MgCdZn2O4 in P-42m, Al replacing Mg, 1 in every 4 substituted by GGA-PBEsol (remark: doubtful) -> substitution energy -0.96 eV
Ca2Pd4SnGe3 in C222, Zn replacing Ge (4-fold site), 1 in every 9 substituted by GGA-PBEsol -> substitution energy -0.02 eV
AgHg2BSe4 in I-4, Au replacing Ag, 1 in every 4 substituted by SevenNet-l3i5 (machine-learned potential) -> substitution energy 0.40 eV
4Hb-tantalum disulfide, Pt replacing Ta (site 1 of 2), 1 in every 12 substituted by r²SCAN+D3(BJ) -> substitution energy 3.06 eV
MgHgS2 in R-3m, Sb replacing S, 1 in every 14 substituted by GGA-PBEsol -> substitution energy 2.75 eV
PdCuGaO4 in Imma, Co replacing Pd, 1 in every 4 substituted by mBEEF (remark: doubtful: it includes the strain energy of another functional's geometry) -> substitution energy -2.04 eV
CsCl-type PdIn, Mn replacing Pd, 1 in every 16 substituted by PET-OMat-S (machine-learned potential) -> substitution energy 1.29 eV
monoclinic WO3 in P21/c, Re substituting for W (site 1 of 2), 1 in 8 by r²SCAN (remark: doubtful: it includes the strain energy of another functional's geometry) -> substitution energy 3.00 eV
Ni6AuIn3Sn2 in Pmm2, Ga replacing Sn (site 1 of 2), 1 in every 4 substituted by HSE -> substitution energy 0.00 eV
K2MoO3S in P-1, P replacing S, 1 in every 4 substituted by r²SCAN -> substitution energy 2.93 eV
TiTaMoRh in F-43m, Fe replacing Mo, 1 in every 8 substituted by PET-OMat-S (machine-learned potential) -> substitution energy 0.27 eV
Ag2In2Se3Te in C2, P replacing Te, 1 in every 4 substituted by r²SCAN+rVV10 -> substitution energy 1.21 eV
Ca6In2O in Fm-3m, S replacing O, 1 in every 4 substituted by OFR2 (remark: doubtful: it includes the strain energy of another functional's geometry) -> substitution energy 2.38 eV
KBa2BiO in P2/m, S replacing O, 1 in every 6 substituted by HSE -> substitution energy 1.34 eV
HgZnS2 in Pna21, As replacing S (site 1 of 2), 1 in every 16 substituted by r²SCAN+rVV10 -> substitution energy 2.27 eV
Zn2Si2As3Sb in C2, Sn replacing Sb, 1 in every 4 substituted by PET-OMat-S (machine-learned potential) -> substitution energy 0.68 eV